Computed values

crystal, space group, case, theory, remark, result
PtIn6Ge2O9, Fm-3m, interstitial O, r2SCAN with HSE06 band edges, -, unpaired-spin count for q = +3 1; unpaired-spin count for q = +2 0.00; unpaired-spin count for q = +1 1; unpaired-spin count for q = 0 0.00; unpaired-spin count for q = -1 1; unpaired-spin count for q = -2 0.00
strontium nitride fluoride, "Fd-3m, no. 227", vacant N site (VN), r2SCAN with HSE06 band edges, -, unpaired-spin count for q = +3 0.00; unpaired-spin count for q = +2 1; unpaired-spin count for q = +1 0.00
SrY2O4, Pnma, "Cl on O's site, site 4c at 0.07 0.25 0.58", r2SCAN with HSE06 band edges, further charges may be stable, unpaired-spin count for q = +1 0.00; unpaired-spin count for q = 0 1
Ca3VN3, "Cmcm, no. 63", "vacant Ca site (Va_Ca), 4c site (0, 0.11, 0.25)", r2SCAN with HSE06 band edges, further charges may be stable, unpaired-spin count for q = -1 1; unpaired-spin count for q = -2 0.00
tetragonal diarsenic pentoxide, -, "Mo-for-As substitution (MoAs), position 4a, x/a = 0.1, y/b = 0.1, z/c = 0", r2SCAN with HSE06 band edges, -, unpaired-spin count for q = +1 0.00; unpaired-spin count for q = 0 1
CuInSiS4, "I-4, no. 82", antisite Si on the In sublattice (SiIn), r2SCAN with HSE06 band edges, -, unpaired-spin count for q = +1 0.00; unpaired-spin count for q = 0 1; unpaired-spin count for q = -1 0.00
Sr5SeS4, "C2/m, no. 12", "Cr-for-Sr substitution (CrSr), crystallographic site 4i, (x, y, z) = (0.2, 0, 0.8)", r2SCAN+rVV10 with HSE06 band edges, -, unpaired-spin count for q = +1 3; unpaired-spin count for q = 0 4; unpaired-spin count for q = -1 5
yttrium aluminium monoclinic (Y4Al2O9), -, Al self-interstitial (Al_i), r2SCAN with HSE06 band edges, further charges may be stable, unpaired-spin count for q = +3 0.00; unpaired-spin count for q = +1 0.00; unpaired-spin count for q = 0 1; unpaired-spin count for q = -3 0.00
ZnMoTeO6, "P2_12_12, no. 18", "N-for-O substitution (NO), 4c site (0.24, 0.18, 0.21)", r2SCAN+rVV10 with HSE06 band edges, further charges may be stable, unpaired-spin count for q = +3 2; unpaired-spin count for q = +1 0.00; unpaired-spin count for q = 0 1; unpaired-spin count for q = -1 0.00
zircon (ZrSiO4), -, F-for-O substitution (FO), r2SCAN with HSE06 band edges, -, unpaired-spin count for q = +1 0.00; unpaired-spin count for q = 0 1; unpaired-spin count for q = -1 0.00
Sr2O(CN2), "R-3m, no. 166", Sr self-interstitial (Sr_i), r2SCAN with HSE06 band edges, further charges may be stable, unpaired-spin count for q = +2 0.00; unpaired-spin count for q = +1 1; unpaired-spin count for q = 0 0.00
double perovskite Sr2CaWO6, "P2_1/c, no. 14", Li-for-Ca substitution (LiCa), r2SCAN with HSE06 band edges, -, unpaired-spin count for q = +1 0.00; unpaired-spin count for q = 0 1; unpaired-spin count for q = -1 0.00
MgCd2Te3, Cc, "Cd vacancy, site 4a at 0.0 0.25 0.5", r2SCAN+rVV10 with HSE06 band edges, further charges may be stable, unpaired-spin count for q = +2 0.00; unpaired-spin count for q = 0 0.00; unpaired-spin count for q = -1 1; unpaired-spin count for q = -2 0.00
tetragonal barium tungstate, -, F-for-O substitution (FO), r2SCAN with HSE06 band edges, -, unpaired-spin count for q = +1 0.00; unpaired-spin count for q = 0 1; unpaired-spin count for q = -1 0.00
HgCdTe2, "P-4m2, no. 115", antisite Te on the Hg sublattice (TeHg), r2SCAN+rVV10 with HSE06 band edges, further charges may be stable, unpaired-spin count for q = +2 0.00; unpaired-spin count for q = +1 1; unpaired-spin count for q = 0 0.00
AgZn2InS4, I-42m, Sn on In's site, r2SCAN with HSE06 band edges, further charges may be stable, unpaired-spin count for q = +1 0.00; unpaired-spin count for q = 0 1